silicon carbide (space group P63mc), N_i at the 90° C-core Shockley partial in the basal plane, 4H polytype, Burgers vector 1/3⟨1-100⟩, line along ⟨11-20⟩, glide plane (0001), core structure: glide set, with the double-period reconstruction, one defect per 12.3 Å of line by r²SCAN (remark: this method missed its lab check in Si) -> binding energy to the dislocation (positive = attractive) at a Fermi level 0.48 eV above the VBM 4.60 eV, binding energy to the dislocation (positive = attractive) at a Fermi level 2.4 eV above the VBM 3.81 eV